According to HSE06, a hexagonal LiMg4Ru2H13(0001) slab (space group P6_3/mmc) (terminated by MgH3 over Ru, from the bulk band edges) has an ionisation energy of 6.31 eV.